Computed values

| Formula | Space group | Theory | Result |
|---|---|---|---|
| ScAlSe3 | No. 40 | r²SCAN+rVV10 | in-plane conduction-band effective mass 0.66 m₀; m*_DOS (electrons) 2.4 m₀; 300 K effective density of conduction-band states N_C 9.4e+19 cm^-3; energy separation to the next conduction band 0.05 eV; hole mass 0.60 m₀; effective mass of holes within the layers 0.41 m₀ |
| AgCdBr4 | P2/m | r²SCAN+rVV10 | in-plane conduction-band effective mass 3.5 m₀; m*_DOS (electrons) 10 m₀; 300 K effective density of conduction-band states N_C 8e+20 cm^-3; energy separation to the next conduction band of the same spin 3.48 eV; hole mass 1.5 m₀; effective mass of holes within the layers 1.1 m₀ |
| TiCl2F | No. 71 | r²SCAN+U+rVV10 | in-plane conduction-band effective mass 1.5 m₀; m*_DOS (electrons) 4.8 m₀; 300 K effective density of conduction-band states N_C 2.6e+20 cm^-3; energy separation to the next conduction band of the same spin 0.17 eV; hole mass 3.5 m₀; effective mass of holes within the layers 2.6 m₀ |
| Cr2O2ClF | No. 25 | r²SCAN+U+rVV10 | in-plane conduction-band effective mass 1.4 m₀; m*_DOS (electrons) 4.6 m₀; 300 K effective density of conduction-band states N_C 2.5e+20 cm^-3; energy separation to the next conduction band of the same spin 0.09 eV; exchange splitting between the conduction band minima of the two spin channels 0.68 eV; hole mass 1.5 m₀ |
| EuGeBr4 | No. 5 | r²SCAN+rVV10 | in-plane conduction-band effective mass 0.54 m₀; m*_DOS (electrons) 0.88 m₀; 300 K effective density of conduction-band states N_C 2.1e+19 cm^-3; energy separation to the next conduction band of the same spin 0.64 eV; exchange splitting between the conduction band minima of the two spin channels 0.01 eV; hole mass 24 m₀ |
| C7H8KNO3 | No. 14 | r²SCAN+rVV10 | in-plane conduction-band effective mass 23 m₀; m*_DOS (electrons) 13 m₀; 300 K effective density of conduction-band states N_C 1.2e+21 cm^-3; energy separation to the next conduction band 0.00 eV; hole mass 15 m₀; effective mass of holes within the layers 10 m₀ |
| MgFeBr4 | No. 12 | r²SCAN+U+rVV10 | in-plane conduction-band effective mass 1.4 m₀; m*_DOS (electrons) 2.3 m₀; 300 K effective density of conduction-band states N_C 8.8e+19 cm^-3; energy separation to the next conduction band of the same spin 0.83 eV; exchange splitting between the conduction band minima of the two spin channels 1.77 eV; hole mass 4.2 m₀ |
| PdS2 | No. 12 | r²SCAN+rVV10 | in-plane conduction-band effective mass 0.35 m₀; m*_DOS (electrons) 0.93 m₀; 300 K effective density of conduction-band states N_C 2.2e+19 cm^-3; energy separation to the next conduction band 0.10 eV; hole mass 0.76 m₀; effective mass of holes within the layers 1.1 m₀ |
| C10H8N6Se2Zn | No. 64 | r²SCAN+rVV10 | in-plane conduction-band effective mass 1.5 m₀; m*_DOS (electrons) 2.4 m₀; 300 K effective density of conduction-band states N_C 9.5e+19 cm^-3; energy separation to the next conduction band 0.07 eV; hole mass 6.5 m₀; effective mass of holes within the layers 4.8 m₀ |
| MgCd2I6 | No. 12 | r²SCAN+rVV10 | in-plane conduction-band effective mass 0.57 m₀; m*_DOS (electrons) 0.96 m₀; 300 K effective density of conduction-band states N_C 2.4e+19 cm^-3; energy separation to the next conduction band 0.54 eV; hole mass 1.2 m₀; effective mass of holes within the layers 1.1 m₀ |
| MgSiS3 | No. 11 | r²SCAN+rVV10 | in-plane conduction-band effective mass 0.33 m₀; m*_DOS (electrons) 2.2 m₀; 300 K effective density of conduction-band states N_C 8.3e+19 cm^-3; energy separation to the next conduction band 0.10 eV; hole mass 1.3 m₀; effective mass of holes within the layers 0.87 m₀ |
| Bi5Nb3O15 | No. 30 | r²SCAN+rVV10 | in-plane conduction-band effective mass 0.59 m₀; m*_DOS (electrons) 1.6 m₀; 300 K effective density of conduction-band states N_C 5e+19 cm^-3; energy separation to the next conduction band 0.00 eV; hole mass 6.8 m₀; effective mass of holes within the layers 4.6 m₀ |
| WO2F2 | No. 26 | r²SCAN+rVV10 | in-plane conduction-band effective mass 0.57 m₀; m*_DOS (electrons) 2.7 m₀; 300 K effective density of conduction-band states N_C 1.1e+20 cm^-3; energy separation to the next conduction band 0.78 eV; hole mass 1.7 m₀; effective mass of holes within the layers 1.2 m₀ |
| Ag(HF2)F3 | P-1 | r²SCAN+rVV10 | in-plane conduction-band effective mass 0.29 m₀; m*_DOS (electrons) 6.5 m₀; 300 K effective density of conduction-band states N_C 4.1e+20 cm^-3; energy separation to the next conduction band of the same spin 0.94 eV; hole mass 0.35 m₀; effective mass of holes within the layers 0.24 m₀ |
| C6H16Cu2F4N2O6P2 | No. 14 | r²SCAN+rVV10 | in-plane conduction-band effective mass 15 m₀; m*_DOS (electrons) 7.7 m₀; 300 K effective density of conduction-band states N_C 5.4e+20 cm^-3; energy separation to the next conduction band of the same spin 0.00 eV; exchange splitting between the conduction band minima of the two spin channels 3.11 eV; hole mass 34 m₀ |
| YNpCl6 | No. 5 | r²SCAN+rVV10 | in-plane conduction-band effective mass 19 m₀; m*_DOS (electrons) 9.1 m₀; 300 K effective density of conduction-band states N_C 6.9e+20 cm^-3; energy separation to the next conduction band of the same spin 0.04 eV; exchange splitting between the conduction band minima of the two spin channels 0.66 eV; hole density-of-states effective mass 12 m₀ |
| C8H11ClCoN3O5P | No. 12 | r²SCAN+rVV10 | in-plane conduction-band effective mass 15 m₀; m*_DOS (electrons) 8.8 m₀; 300 K effective density of conduction-band states N_C 6.5e+20 cm^-3; energy separation to the next conduction band of the same spin 0.00 eV; exchange splitting between the conduction band minima of the two spin channels 0.39 eV; hole mass 23 m₀ |
| NiCoP2S6 | C2 | r²SCAN+rVV10 | in-plane conduction-band effective mass 29 m₀; m*_DOS (electrons) 12 m₀; 300 K effective density of conduction-band states N_C 1e+21 cm^-3; energy separation to the next conduction band of the same spin 0.38 eV; hole mass 2.8 m₀; effective mass of holes within the layers 2.2 m₀ |
| C7H14INaO6 | No. 20 | r²SCAN+rVV10 | in-plane conduction-band effective mass 0.89 m₀; m*_DOS (electrons) 2.6 m₀; 300 K effective density of conduction-band states N_C 1e+20 cm^-3; energy separation to the next conduction band 0.00 eV; hole mass 11 m₀; effective mass of holes within the layers 7.8 m₀ |
| (NH4)2ZnF4 | P21/c | r²SCAN+rVV10 | in-plane conduction-band effective mass 0.51 m₀; m*_DOS (electrons) 0.50 m₀; 300 K effective density of conduction-band states N_C 9e+18 cm^-3; energy separation to the next conduction band 2.87 eV; hole mass 1.3 m₀; effective mass of holes within the layers 0.88 m₀ |
| BaSn2Cl6 | C2/m | r²SCAN+rVV10 | in-plane conduction-band effective mass 0.42 m₀; m*_DOS (electrons) 2.7 m₀; 300 K effective density of conduction-band states N_C 1.1e+20 cm^-3; energy separation to the next conduction band 0.32 eV; hole mass 1.8 m₀; effective mass of holes within the layers 1.8 m₀ |
| Pd(SO4)2·2H2O | P21/c | r²SCAN+rVV10 | in-plane conduction-band effective mass 13 m₀; m*_DOS (electrons) 16 m₀; 300 K effective density of conduction-band states N_C 1.5e+21 cm^-3; energy separation to the next conduction band 0.00 eV; hole mass 18 m₀; effective mass of holes within the layers 19 m₀ |
| IO3 | No. 2 | r²SCAN+rVV10 | in-plane conduction-band effective mass 0.50 m₀; m*_DOS (electrons) 1.7 m₀; 300 K effective density of conduction-band states N_C 5.4e+19 cm^-3; energy separation to the next conduction band 0.14 eV; hole mass 4.7 m₀; effective mass of holes within the layers 4.2 m₀ |
| alpha-NaOH | - | r²SCAN+rVV10 | in-plane conduction-band effective mass 0.48 m₀; m*_DOS (electrons) 0.50 m₀; 300 K effective density of conduction-band states N_C 9e+18 cm^-3; hole mass 2.2 m₀; effective mass of holes within the layers 1.6 m₀; hole density-of-states effective mass 5.4 m₀ |